First-principles data

the gas-phase reaction CH2CO → CH2 + CO
functional: optB88-vdW//PBE0-D3(BJ)
remark: not checked against measurements
reaction enthalpy at 298 K: 358.8 kJ/mol